Simulation summary

GW (G0W0 from HSE06) gives AgGaHg2Te4 (I-42m, tetragonal) (start: HSE06) a calculated band-gap energy of 0.75 eV. r2SCAN+rVV10 predicts that Zn3TeSe2 (Imm2) has an incompressibility of 62 GPa. r2SCAN gives F5LiSn (C2/c, monoclinic) a theoretical density of 3.77 g/cm³, an energy relative to the most stable decomposition products of 36 meV atom⁻¹ and an E_coh of 4.14 eV/atom. HSE06 predicts that La5Nb2O12 (C2/m, monoclinic) has a calculated band-gap energy of 1.85 eV. r2SCAN predicts that Ca4Cu3Pd (Pmm2, orthorhombic) has an enthalpy of formation of -0.27 eV/atom. r2SCAN gives Mg2CrRh5B2 (P4/mbm) a theoretical density of 8.26 g/cm³, an energy relative to the most stable decomposition products of -18 meV atom⁻¹, an E_coh of 5.16 eV/atom and an electronic density of states at the Fermi level N(E_F) of 0.27 per eV per atom. HSE06 predicts that Cs2Te3 (Cmc21, orthorhombic) has a calculated band-gap energy of 1.16 eV. r2SCAN+rVV10 gives a (01-12) slab of Al2BaO7Sb2 (R32, rhombohedral) a surface energy σ of 1.01 J/m^2.